Simulation summary

P impurity at the Σ7 (21-30)[0001] symmetric tilt grain boundary in hexagonal close-packed Ru, substitutional at a Ru site 1.1 Å from the GB plane, one solute per 0.61 nm² by r²SCAN (remark: this method missed its lab check) → solute segregation energy, referenced to a substitutional site in bulk Ru (negative values favour segregation) -1.40 eV